DFT (r2SCAN) gives Cu3Ge (P63/mmc) a density of states within about 0.4 eV of the Fermi level of 0.262 states/eV per atom.
r2SCAN-L gives Zr2Si (I4/mcm) a density of states within about 0.4 eV of the Fermi level of 0.585 states/eV per atom.
rVV10 gives a neutral Se vacancy (site 8 of 8) in Ta3WSe8 (Cm) (36-atom cell) a density of states within about 0.4 eV of the Fermi level of 0.384 states/eV per atom.
DFT (PBEsol) gives a neutral Rh-on-Ni antisite in TaRhNi4 (F-43m) (24-atom cell) a density of states within about 0.4 eV of the Fermi level of 1.108 states/eV per atom.
DFT (r2SCAN) gives Pd6Ag2Ge (P-62m) a density of states within about 0.4 eV of the Fermi level of 0.466 states/eV per atom.
TPSS predicts that zinc-blende MnN (F-43m) (remark: doubtful: the average over energy may be far from the value at the Fermi level itself, and can even change the other way) has a density of states within about 0.4 eV of the Fermi level of 0.815 states/eV per atom.
DFT (r2SCAN) gives a neutral Pt vacancy (5-fold site) in Sr2Pt3AuGe4 (P-4m2) (30-atom cell) a density of states within about 0.4 eV of the Fermi level of 0.416 states/eV per atom.
OFR2 predicts that ordered CrTa0.5Nb0.5C2 (R-3m) has a density of states within about 0.4 eV of the Fermi level of 0.451 states/eV per atom, a spin polarisation near the Fermi level of 30.04 % and a largest spin moment on one atom of 2.027 μB.
optB88-vdW gives As incorporated on the Sb sublattice (next to 3 Ca, 1 Hf and 2 Zr) in ordered CaHf0.5Zr0.5Sb2 (P2/m) (1 in 16) a density of states within about 0.4 eV of the Fermi level of 0.255 states/eV per atom.
DFT (PBEsol) gives Y5TeSe5 (C2/m) a density of states within about 0.4 eV of the Fermi level of 0.353 states/eV per atom, a shear modulus (Hill average) of 37.07 GPa, a Young's modulus (Hill average) of 93.52 GPa, a Poisson's ratio (Hill average) of 0.262, a longitudinal speed of sound in a polycrystal of 4.508 km/s and a transverse speed of sound in a polycrystal of 2.562 km/s.
r2SCAN+SOC gives a neutral Ti vacancy in Zr2TiAl3 (P63/mmc) (36-atom cell) (remark: doubtful: the average over energy may be far from the value at the Fermi level itself, and can even change the other way) a density of states within about 0.4 eV of the Fermi level of 0.791 states/eV per atom.
DFT (r2SCAN) predicts that Ru incorporated on the Rh sublattice (next to 8 Mg and 4 Rh) in Mg2WRh3 (P4/mmm) (1 in 12) has a density of states within about 0.4 eV of the Fermi level of 0.661 states/eV per atom.
DFT (r2SCAN) predicts that La2Pd4Al3Si (P-4m2) has a density of states within about 0.4 eV of the Fermi level of 0.576 states/eV per atom.
DFT (PBEsol) gives Yb2PdPt5 (I4/mmm) a density of states within about 0.4 eV of the Fermi level of 4.469 states/eV per atom, a shear modulus (Hill average) of 72.71 GPa, a Young's modulus (Hill average) of 192.8 GPa, a highest zone-centre vibration of the computed cell of 180.5 cm⁻¹, an energy of mixing from YbPt3 and YbPd3 in the Pm-3m structure of -4.714 meV/atom and a Poisson's ratio (Hill average) of 0.326.
r2SCAN+SOC predicts that Sn substituting for Ga in Sc6InGa (P4/mmm) (1 in 4) has a density of states within about 0.4 eV of the Fermi level of 1.392 states/eV per atom.
DFT-LDA gives a neutral Ni-on-As antisite in NiAsS (P213) (24-atom cell) a density of states within about 0.4 eV of the Fermi level of 0.632 states/eV per atom, a net spin moment of the cell of 0.000 μB and a largest spin moment on one atom of 0.000 μB.